r²SCAN run on ThCr2Si2-type BaPd₂As₂, barium-site yttrium, on 1 of 5 sublattice sites finished: density of states within about 0.4 eV of the Fermi level = 0.412 states/eV per atom
vdW-DF-cx run on Zr₂TiSe₆ (C2/m) finished: density of states within about 0.4 eV of the Fermi level = 0.221 states/eV per atom
PBE run on Zr2CSe (R-3m), Pb substituting for Zr, 1 in 14 finished: density of states within about 0.4 eV of the Fermi level = 0.297 states/eV per atom
PBEsol run on TiZrCN (P4mm), V substituting for Zr (next to 5 C and 1 N), 25% V finished: density of states within about 0.4 eV of the Fermi level = 0.323 states/eV per atom